DFT results

[r2SCAN+rVV10] Ta2O5(110) [C2/c]/NaCl(100) [Fm-3m]: work per unit area to separate the interface into two free surfaces = 0.641 J/m², shortest distance across the interface = 2.35 Å, interface dipole barrier = 0.961 eV
[r2SCAN+rVV10] Bi(01-12) [R-3m]/BeS(110) [F-43m] (remark: this method failed a lab check: work of separation): work per unit area to separate the interface into two free surfaces = 0.307 J/m²
[r2SCAN+rVV10] Fm-3m TaN(100) on I4/mmm Ba2ZrO4(001) (remark: this method failed a lab check: work of separation): work per unit area to separate the interface into two free surfaces = 0.731 J/m²
[r2SCAN+rVV10] SnSe(010) [Cmcm]/TiO2(100) [P42/mnm]: work per unit area to separate the interface into two free surfaces = 0.356 J/m², shortest distance across the interface = 2.96 Å, interface dipole barrier = -0.985 eV
[r2SCAN+rVV10] LaGa2(0001) [P6/mmm]/MoO2(010) [P21/c], lattice match 2: work per unit area to separate the interface into two free surfaces = 2.71 J/m², shortest distance across the interface = 2.18 Å, Φ(LaGa2) − Φ(MoO2) = -2.72 eV
[r2SCAN+rVV10] F-43m ZnTe(110) on F-43m DyNiSb(110): work per unit area to separate the interface into two free surfaces = 1.60 J/m², shortest distance across the interface = 2.64 Å, interface dipole barrier = 0.397 eV
[r2SCAN+rVV10] Rb2TeCl6(111) [Fm-3m]/MoTe2(0001) [P63/mmc]: work per unit area to separate the interface into two free surfaces = 0.272 J/m², shortest distance across the interface = 3.83 Å, interface dipole barrier = -0.115 eV
[r2SCAN+rVV10] Ru2B3(10-10) [P63/mmc]/LaSe(100) [Fm-3m]: work per unit area to separate the interface into two free surfaces = 2.23 J/m², shortest distance across the interface = 2.61 Å, Φ(Ru2B3) − Φ(LaSe) = 2.82 eV
[r2SCAN+rVV10] Ca2ZnN2(001) [I4/mmm]/CaSO4(010) [Cmcm]: work per unit area to separate the interface into two free surfaces = 0.590 J/m², shortest distance across the interface = 2.42 Å, interface dipole barrier = -0.790 eV
[r2SCAN+rVV10] InGaN2(010) [Pmc21] [wurtzite (10-10)]/MgSiN2(010) [Pna21]: work per unit area to separate the interface into two free surfaces = 2.15 J/m², shortest distance across the interface = 1.81 Å, interface dipole barrier = 0.297 eV
[r2SCAN+rVV10] F-43m InP(110) on Fm-3m ZrO2(110): work per unit area to separate the interface into two free surfaces = 0.777 J/m², shortest distance across the interface = 2.08 Å, interface dipole barrier = 1.74 eV
[r2SCAN+rVV10] Al(110) [Fm-3m]/ZrGeTe4(010) [Cmc21] (remark: this method failed a lab check: work of separation): work per unit area to separate the interface into two free surfaces = 0.517 J/m²
[r2SCAN+rVV10] HfSe2(0001) [P-3m1]/GaSe(0001) [P-6m2]: work per unit area to separate the interface into two free surfaces = 0.288 J/m², shortest distance across the interface = 3.84 Å, interface dipole barrier = 0.0401 eV
[r2SCAN+rVV10] Bi2Te2S(0001) [R-3m]/InP(111)A [F-43m], lattice match 2: work per unit area to separate the interface into two free surfaces = 0.383 J/m², shortest distance across the interface = 3.21 Å, interface dipole barrier = -0.414 eV
[r2SCAN+rVV10] ScAs(100) [Fm-3m]/HgF2(110) [Fm-3m], lattice match 2 (remark: this method failed a lab check: work of separation): work per unit area to separate the interface into two free surfaces = 2.29 J/m²
[r2SCAN+rVV10] NaCl(100) [Fm-3m]/Bi2SiO5(110) [Cmc21], lattice match 3: work per unit area to separate the interface into two free surfaces = 0.343 J/m², shortest distance across the interface = 2.22 Å, interface dipole barrier = 0.630 eV
[r2SCAN+rVV10] TaB(010) [Cmcm]/Ge2Sb2Te5(0001) [P-3m1] (remark: this method failed a lab check: work of separation): work per unit area to separate the interface into two free surfaces = 2.90 J/m²
[r2SCAN+rVV10] CdTe(110) [F-43m]/Ba2CaWO6(112) [I4/m]: work per unit area to separate the interface into two free surfaces = 0.696 J/m², shortest distance across the interface = 2.17 Å, interface dipole barrier = 0.943 eV
[r2SCAN+rVV10] Ba3As2O8(01-12) [R-3m]/Bi2Al4O9(100) [Pbam], lattice match 2: work per unit area to separate the interface into two free surfaces = 1.13 J/m², shortest distance across the interface = 1.84 Å, interface dipole barrier = -0.124 eV
[r2SCAN+rVV10] InAs(110) [F-43m]/PbSe(110) [Fm-3m]: work per unit area to separate the interface into two free surfaces = 0.915 J/m², shortest distance across the interface = 2.71 Å, interface dipole barrier = 0.370 eV
[r2SCAN+rVV10] TiRu(110) [Pm-3m]/NaF(100) [Fm-3m] (remark: this method failed a lab check: work of separation): work per unit area to separate the interface into two free surfaces = 0.493 J/m²
[r2SCAN+rVV10] SrZnO2(001) [Pnma]/CaS(100) [Fm-3m]: work per unit area to separate the interface into two free surfaces = 1.02 J/m², shortest distance across the interface = 2.20 Å, interface dipole barrier = 0.234 eV
[r2SCAN+rVV10] Cu(111) [Fm-3m]/ZrSe3(001) [P21/m] (remark: this method failed a lab check: work of separation): work per unit area to separate the interface into two free surfaces = 1.18 J/m²
[r2SCAN+rVV10] YRh2(100) [Fd-3m]/LaSe(100) [Fm-3m]: work per unit area to separate the interface into two free surfaces = 2.13 J/m², shortest distance across the interface = 2.42 Å, Φ(YRh2) − Φ(LaSe) = 2.04 eV